Compound	Symmetry	Case	Theory	Remark	Result
(102) orthorhombic Ca3MgO4 surface	Pmmm	Ca3MgO4-terminated, with Ca3MgO4 beneath, from the bulk band edges	HSE06 hybrid DFT	-	EA -0.5 eV
(110) monoclinic AgBi3O6 surface	P2/m	O-terminated, with O and O beneath	r2SCAN meta-GGA	-	Δz of surface O (positive away from the slab center) -0.34 Å
2H-WS2	-	F-on-S substitution (FS)	r2SCAN+rVV10 with HSE06 band edges	-	(+1/0) defect level above the top of the valence band 0.63 eV; (+1/0) defect level below the bottom of the conduction band 1.03 eV; (0/-1) defect level above the top of the valence band 1.43 eV; (0/-1) defect level below the bottom of the conduction band 0.23 eV
wurtzite AlN	-	Si-on-N substitution (SiN)	r2SCAN with HSE06 band edges	further charges may be stable	photoluminescence linewidth at 300 K for recombination of a valence-band hole with the defect in charge state -1 0.56 eV